r²SCAN+rVV10 with HSE06 band edges gives antisite Mg on the Be sublattice in Be<sub>2</sub>MgTe<sub>3</sub> in Cc, No. 9 (Wyckoff position 4a at (0.5, 0.24, 0.99), chemical potentials most favourable to the defect) a formation energy with Fermi level in mid gap of 0.17 eV. r²SCAN+rVV10 with HSE06 band edges gives F on the Te site in Rb<sub>2</sub>Te<sub>3</sub> in Pnma, No. 62 (Wyckoff position 4c at (0.24, 0.25, 0.78), growth conditions giving the defect its lowest formation energy) a formation energy with Fermi level in mid gap of 1.30 eV. r²SCAN with HSE06 band edges predicts that P on the Si site in Al<sub>2</sub>Fe<sub>3</sub>Si<sub>3</sub> in P-1, No. 2 (Wyckoff 2i, x = 0.18, y = 0.98, z = 0.89, growth conditions giving the defect its lowest formation energy) has a formation energy with Fermi level in mid gap of 1.16 eV. r²SCAN with HSE06 band edges predicts that Cl on the O site in calcium magnesium pyrophosphate (CaMgP<sub>2</sub>O<sub>7</sub>) in P-1, No. 2 (Wyckoff 2i, x = 0.37, y = 0.1, z = 0.66, growth conditions giving the defect its lowest formation energy) has a formation energy with Fermi level in mid gap of 1.80 eV.